Simulation summary

RPBE on rescaled rev-vdW-DF2 geometries run on I in place of one Al atom 2.1 Å below the Al/Ni-terminated NiAl(110) surface (remark: the same calculation in rev-vdW-DF2 missed its lab check on pure metals) finished: E_sub (I from HI(g) − ½H2(g), Al to Al(s)) = 4.71 eV, energy of segregation from the corresponding site 4.2 Å deep to this site (negative if favorable) = -0.27 eV
BEEF-vdW on rescaled rev-vdW-DF2 geometries run on Sb occupying a single Ru vacancy in CsCl-type RuSi, 2.2 Å below the mixed Ru–Si termination of the (110) surface (remark: the same calculation in rev-vdW-DF2 missed its lab check on pure metals; metastable, as a structure with a displaced host atom lies over 1 eV lower) finished: formation energy of substitutional Sb at the Ru site relative to SbH3(g) − 3/2 H2(g) and Ru(s) = 3.13 eV, energy of segregation from the corresponding site 4.2 Å deep to this site (negative if favorable) = -1.06 eV